DFT results

Formula & Symmetry & Case & Method & Remark & Substitution energy [eV] \\
\hline
Cd7 Hg1 S7 Se1 & Cm, No. 8 & gallium atom occupying a cadmium lattice site (site 4 of 5), 1 in 14 & HSE06 & doubtful: it includes the strain energy of another functional's geometry & 1.03 \\
Bi2 Se6 Sr3 & R-3m, No. 166 & tin atom occupying a bismuth lattice site, 1 in 6 & rVV10 & - & 0.41 \\
Ge1 N1 Zr3 & Cmcm, No. 63 & hafnium atom occupying a zirconium lattice site (14-fold site), 1 in 18 & r2SCAN & - & 0.12 \\
Cu1 Ga1 Zr1 & Pnma, No. 62 & lithium atom occupying a copper lattice site, 1 in 8 & r2SCAN & - & 0.47 \\
Ga3 La1 & C2/m, No. 12 & tin atom occupying a gallium lattice site (site 3 of 3), 1 in 24 & r2SCAN & - & 0.73 \\
TiPd2 & I4/mmm & Cd substituting for Ti, 1 in 9 & PBEsol & - & 1.27 \\
C3 Nb3 Ta2 V1 & P3m1, No. 156 & titanium atom occupying a vanadium lattice site, 1 in 4 & SevenNet-l3i5 (machine-learned potential) & - & -0.83 \\
Cu3N & Pm-3m & Ge substituting for N, 1 in 8 & r2SCAN & doubtful: two programs disagree under PBEsol & 1.51 \\